DFT results

When Rb2GeCl2F4 (#139) is calculated with DFT (r2SCAN), the density is 3.53 g/cm³, the energy above competing phases is 23 meV/atom and the cohesive energy is 3.80 eV/atom.

When Bi2HgTe4 (#166) is calculated with HSE06 with spin-orbit coupling, the band gap by HSE06 with spin-orbit coupling is 0.06 eV, the inversion energy by HSE06 (negative if inverted) is -0.13 eV and the topological band gap by HSE06 is 0.00 eV.

When LiTlSe (Pnma) is calculated with HSE06+D3, the formation energy is -0.88 eV per atom.

We ran r2SCAN+rVV10 on Sr2Sn (#62) and found that its formation energy is -0.77 eV per atom.

We ran HSE06+D3 on GaAlSe3 (Cmc21) and found that its calculated band gap is 2.48 eV.

When Zr2WGe2 (P4/mbm) is calculated with DFT (r2SCAN), the volume is 17.8 Å³ per atom.

When BaSr2GaS4Cl (I4/mcm) is calculated with r2SCAN+rVV10, the volume is 24.4 Å³ per atom.

When rutile-type ZrO2 (P42/mnm) is calculated with PBEsol, of the electrons alone, the refractive index is 2.268 and the birefringence is 0.140. Experiment gives ZrO2 (baddeleyite, P21/c) a size of the birefringence of 0.07 (greatest minus least index). Experiment gives ZrO2 (phase not stated) a refractive index of 2.05.

We ran r2SCAN+rVV10, averaged at 300 K on Li2ThN2 (#164) and found that its mean hole mass is 0.88 mₑ.

We ran DFT (r2SCAN) on Cu8P (#139) and found that its magnetic moment is 0.00 μB per atom.

When Li2CrO4 (Cmcm) is calculated with DFT (r2SCAN), the magnetic moment is 0.00 μB per atom.

When CaPbO2 (#15) is calculated with r2SCAN, of the electrons alone, at long wavelengths, the refractive index is 2.423 and the birefringence is 0.176.

We ran DFT (r2SCAN) on SrHgSn (#186) and found that its volume is 29.3 Å³ per atom.

When ThRhGe3 (#107) is calculated with PBEsol with the coupling to phonons, the Sommerfeld coefficient γ is 4.90 mJ/(mol K²).

When lanthanum tantalum oxynitride (#26) is calculated with r2SCAN, of the electrons alone, at long wavelengths, the refractive index is 2.915 and the birefringence is 0.359.

We ran DFT (r2SCAN) on Cs2Au (#63) and found that its magnetic moment is 0.00 μB per atom.